InGaZnO4 (P2/m), nearest-neighbor O_i–Ga_Zn pair, Ga and Zn ordered in rows, charge 0, spin 1/2, about C1 symmetry, nucleus: Ga with 5 O at 1.82 to 2.25 Å, 4.21 Å from the atom with the most spin
functional: r²SCAN on HSE06 geometries
remark: this charge is never the stable one; the isotropic part lacks core polarization; in a test radical the isotropic part was over 25% off the all-electron value
⁶⁹Ga isotropic hyperfine coupling: 24.4 MHz
⁶⁹Ga anisotropic hyperfine parameter b (A∥ = a + 2b): 2.64 MHz

homogeneous gas-phase protolytic reaction between SiH(CH3)3 and N2H4 producing SiH(CH3)2(NHNH2) and CH4
functional: transition-state theory with Eckart tunneling on ωB97M-V//ωB97X-D3(BJ)
remark: this method missed its lab check on rates
log₁₀ of the second-order rate constant (cm³ molecule⁻¹ s⁻¹) in the infinite-pressure limit at 100 °C: -40.8
log₁₀ of the second-order rate constant (cm³ molecule⁻¹ s⁻¹) in the infinite-pressure limit at 200 °C: -35.2
log₁₀ of the second-order rate constant (cm³ molecule⁻¹ s⁻¹) in the infinite-pressure limit at 300 °C: -31.4
log₁₀ of the second-order rate constant (cm³ molecule⁻¹ s⁻¹) in the infinite-pressure limit at 400 °C: -28.8

amorphous indium-gallium oxide (1:1 In:Ga), O atom (bonded to 2 In and 1 Ga; 2.73 Å from the defect) at an O vacancy holding one H (charge -1; as H on metal; the missing O was bonded to 4 In; nearest metals In at 2.1 Å, In at 2.3 Å, In at 2.3 Å, In at 2.6 Å and Ga at 3.1 Å)
functional: LAK on r²SCAN geometries
remark: such values missed their lab check; a learned potential made the glass; it may ionize in a larger cell; metals trap two of the electrons, and in HSE06 such forms are almost never as stable as charge +1
nuclear quadrupole coupling constant C_Q of ¹⁷O: 5.53 MHz

amorphous oxide with a metal composition of In:Ga:Zn = 5:1:6, mean spectrum of 8 random O atoms, non-defective cell, melt-quench realization 1, spectrum broadened by 1 eV, photon energies calibrated using the experimental ZnO peak
functional: r²SCAN with a full core hole
remark: not checked against measurements; a learned potential made the glass
maximum cross-section σ_max of the 1st of 2 O K-edge absorption peaks: 0.98 Mb
O K-edge XAS peak cross-section (peak 2 of 2): 0.84 Mb

Ge(100)-(2×1) with H-Ge-Ge-H dimers versus OH-terminated amorphous SiO2 (4.1 groups/nm²), initial uptake of PCl3 with no inhibitor, p_precursor = 10 Pa
functional: transition-state theory on rev-vdW-DF2//r²SCAN+rVV10 (no better than guessing on published processes)
remark: this method missed its lab check on sticking probabilities; first steps on ideal surfaces, not a film's selectivity; one patch of a glass that a learned potential made; the limits are for a further step that takes 1 s or no time; the slab has a lower form; this approach missed its lab check on selectivity; uptake on H-terminated Ge may be too low
lower bound on log10 of the uptake rate on hydrogen-terminated germanium relative to SiO2 at 400 °C: -7.4
lower bound on log10 of the uptake rate on hydrogen-terminated germanium relative to SiO2 at 500 °C: -8.1
lower bound on log10 of the uptake rate on hydrogen-terminated germanium relative to SiO2 at 600 °C: -8.6
upper bound on log₁₀[r_uptake(H-terminated Ge)/r_uptake(SiO2)] at T = 400 °C: 0.6
upper bound on log₁₀[r_uptake(H-terminated Ge)/r_uptake(SiO2)] at T = 500 °C: 0.6
upper bound on log₁₀[r_uptake(H-terminated Ge)/r_uptake(SiO2)] at T = 600 °C: 0.6

adsorbate-free Ru(0001), Br atom (bonded to 3 Ru of the surface) of adsorbed atomic Br, coverage 0.99 × 10¹⁴ cm⁻²
functional: PBEsol ΔSCF on r²SCAN+rVV10 geometries
remark: not checked against measurements
Br 3d5/2 binding energy shift relative to Br bonded to H in gas-phase HBr (work function of the adsorbate-free surface added): -2.79 eV

methylated amorphous SiO2 (a model of SiOCH), with 2.8 Si-CH3 and 1.4 OH per nm², reaction C3H9OSi* + H* → C3H10OSi at a full inhibitor layer of (dimethylamino)trimethylsilane (bound by SiMe3(NMe2) + H* → SiC3H9* + C2H7N; 0.7 per nm²), 1.45 nm² cell
functional: r²SCAN+rVV10
remark: this method missed its lab check on layers' densities and losses; from a constrained structure, not a true saddle; one patch of a glass that a learned potential made; the products lie above the transition state; the saddle may be that of another motion; the slab may have a lower form
reaction barrier: 5.67 eV

gas-phase reaction SnMe3(OtBu) → SnMe3(OH) + Me2C=CH2
functional: ωB97M-V//PBE0-D3(BJ)
remark: not checked against measurements
reaction enthalpy at 298 K: 61.5 kJ mol⁻¹
reaction Gibbs energy, ΔrG, at T = 298 K and p = 1 bar: 4 kJ mol⁻¹
reaction Gibbs energy, ΔrG, at T = 500 K and p = 1 bar: -36 kJ mol⁻¹
reaction Gibbs energy, ΔrG, at T = 700 K and p = 1 bar: -75 kJ mol⁻¹

gaseous CMe2, name: dimethylcarbon
functional: ωB97X-D3(BJ)
remark: a ground state's spin is unsure
Hirshfeld charge at the C center: -0.11 e
Hirshfeld charge on each CH3 ligand: 0.05 e

polar orthorhombic (Pca21) HfO2 with Ga on 12.5% of the cation sites and Ta on 12.5% of the cation sites, stress-free, one quasi-random Hf24Ga4Ta4O64 cell, lowest unconstrained path found for polarization reversal in 32 formula units
functional: DFT (r2SCAN)
remark: not checked against measurements; the saddle is unconfirmed
transition-state energy for polarization switching, relative to the initial polar state: 9.2 meV per formula unit

adsorbate-free Rh(111), Si atom (in C2H6NSi; bonded to N, and to 3 Rh of the surface) of reacted SiH3(NMe2) (split into C2H6NSi (on Rh) and 3 × H (on Rh)), coverage 1.01 × 10¹⁴ cm⁻²
functional: PBEsol ΔSCF on r²SCAN+rVV10 geometries
remark: not checked against measurements; other products may be lower
core-level Si 2p3/2 binding-energy shift (relative to Si bonded to 3 H and N in gaseous SiH3(NMe2), after adding the adsorbate-free surface's work function): -1.91 eV

chlorine-terminated silicon (100)-(2×1) with singly capped dimer atoms and 6.8 × 10¹⁴ cm⁻² of fluorine in place of chlorine, recoil ejection of F from the surface, outermost F coordinated to 1 Si of the surface, one run after a 6.915 eV kick straight out along the normal, lateral cell area 1.18 nm², 0 K
functional: r²SCAN molecular dynamics
E⊥(F) at t = 6.73 fs: 5.22 eV
E⊥(F) at t = 14.89 fs: 3.23 eV
E⊥(F) at t = 25.4 fs: 1.84 eV
E⊥(F) at t = 36.56 fs: 1.18 eV
E⊥(F) at t = 53.1 fs: 0.77 eV
E⊥(F) at t = 72.29 fs: 0.60 eV